Ge₂SiSn₃(010) surface [Cm], 8.6 Å film, hydrogen-capped by PBEsol → computed band gap 0.96 eV
AgCu₈(0001) surface [R3̄], 18.8 Å film by r2SCAN+SOC → computed band gap 0.00 eV
V2AuS4 [Imm2], (100) surface, 7.8 Å film by WC → computed band gap 0.00 eV
Mo₃Ti₄(001) surface [C2/m], 10.4 Å film by HSE06 → computed band gap 0.00 eV
TiAgAl2 [P4mm] by HSE06 → computed band gap 0.00 eV
Ni₃Sn₄ [R3̄m] by BEEF-vdW → computed band gap 0.00 eV; vs lab value: Ni3Sn4 (C2/m): band gap 0 eV (metallic, no gap)
BaCu₂Rh, (112̄0) surface slab, about 8 Å thick (on the ordered crystal's own axes), with Ni for the outermost Cu by HSE06 → computed band gap 0.00 eV
Ag₆Al(001) surface [C2/m], 12.6 Å film by PBEsol → computed band gap 0.00 eV
Ca₂FeO₆Re(010) surface [P2₁/c], 5.5 Å film by HSE06 → computed band gap 2.11 eV; vs lab value: bulk Ca2FeO6Re (monoclinic double perovskite, P21/c): band gap 0.05 eV (approximate, below 150 K, photoelectron spectroscopy)
CrV₁₁ [Cmmm] by HSE06 → computed band gap 0.00 eV
PtRu₆Ta₅ [Immm] by optB88-vdW → computed band gap 0.00 eV
Ir₄Sn₆Zr, (001) surface slab, about 10 Å thick (on the ordered crystal's own axes), with Si for the outermost Sn by PBEsol → computed band gap 0.00 eV
Mn₂NPY(100) surface [Cmcm], 5.4 Å film by HSE12s → computed band gap 0.00 eV
N₂OTi₆(101̄0) surface [P3̄1m], 8.9 Å film by HISS → computed band gap 0.00 eV
BaMnNiP₂ [I4̄m2] by r2SCAN → computed band gap 0.00 eV
Ge₆SSe₅ [Imm2] by r2SCAN+rVV10 → computed band gap 0.00 eV
Ba₂S₃Sr(101̄0) surface [P3̄m1], 11.4 Å film by HLE17 → computed band gap 1.94 eV
HfTa2TiSi2 [Pmc21] by AM05 → computed band gap 0.00 eV
ordered Sc₀.₂In₀.₄Al₀.₄N [Cm] by PBEsol → computed band gap 1.59 eV
Mn₂NiO₁₆PtS₄ [C2/m] by HSEsol → computed band gap 2.95 eV
IrNb(001) surface [P2₁/m], 14.6 Å film by r2SCAN → computed band gap 0.00 eV; vs lab value: bulk IrNb (phase not stated): band gap 0 eV (a metal, no gap)
ordered In₀.₅Ga₀.₅SeTe [P1] by AM05 → computed band gap 0.72 eV
SnPt2STe5 [Cm] by HSE06+D3(BJ) → computed band gap 0.00 eV
BaMgS2 [Pmmn], (001) surface, 9.4 Å film by HSE06 → computed band gap 3.23 eV
CsGaP(100) surface [Immm], 5.8 Å film by LDA (remark: doubtful: the run may have ended in a false, metastable or unconverged electronic or spin state) → computed band gap 0.00 eV
LiNbO3-type MgO₃Ti(112̄0) surface [R3c], 10.1 Å film by r2SCAN → computed band gap 3.26 eV; vs lab value: bulk MgO3Ti (R-3): band gap 3.7 eV (298 K)
trirutile O₆Ta₂Zn(001) surface, 4.6 Å film by OFR2 → computed band gap 0.79 eV; vs lab value: bulk O6Ta2Zn (Pbcn): band gap 4.36 eV
CaIn₂Pd₄ [P4₂/mnm] by optB88-vdW → computed band gap 0.00 eV
O₂SnV(112̄0) surface [R3̄m], 7.6 Å film by HSE06 → computed band gap 0.00 eV
N₄V₃W₃(110) surface [P4mm], 8.2 Å film by HSE06 → computed band gap 0.00 eV
Co2Al5 [R-3m], (11-20) surface, 5.5 Å film by PBEsol+DMFT → computed band gap 0.00 eV
ilmenite-type O₃SiZn(112̄0) surface [R3̄], 4.8 Å film by HISS → computed band gap 5.57 eV